- MoRu₄Co in R3: r2SCAN+rVV10 formation enthalpy 0.08 eV atom⁻¹
- Ta5NbN10 in Amm2: PBEsol (remark: doubtful) direction-averaged optical dielectric constant 11.40, zero-frequency electronic refractive index (directional average) 3.377
- 4H-metallic silver in P6₃/mmc, ε_biax = +1% in the (0001) plane: PBEsol lowest zone-center optical phonon frequency (negative if imaginary) 54.74 cm^-1
- Mg₃Y₆CuNi₂ in Cmmm: r2SCAN formation enthalpy -0.22 eV atom⁻¹
- Na₂PdS₂ in Cmc2₁: r2SCAN me* 0.70 mₑ
- Sr₂SbBr in I4₁/amd: PET-OMAD-S (machine-learned potential) elastic stiffness c44 13.27 GPa, Poisson's ratio from the Hill-averaged bulk and shear moduli 0.217, longitudinal sound speed in the polycrystalline material 3.442 km/s, transverse wave speed cT in a polycrystalline solid 2.069 km/s, Debye temperature (elastic) 208.8 K
- In₃S in R-3m: OFR2 density of states N(E) averaged over approximately EF ± 0.2 eV 0.339 states/eV per atom, average Fermi velocity 8.814 10⁵ m/s
- YFe₂Ga₂C in P4/mmm: HSE06 formation enthalpy 0.03 eV atom⁻¹